{"compound": "one adsorbed Mn atom on the bare (10-10) surface of AlN", "method": "transition-state theory on rev-vdW-DF2 with r2SCAN+rVV10's prefactor", "remark": "the same calculation in r2SCAN+rVV10 missed its lab check on barriers; the prefactor is assumed, and may be tenfold off", "hop frequency per pathway in the second easiest direction at 25 °C [s⁻¹]": 4.2e-09, "hop frequency per pathway in the second easiest direction at 100 °C [s⁻¹]": 6.3e-05}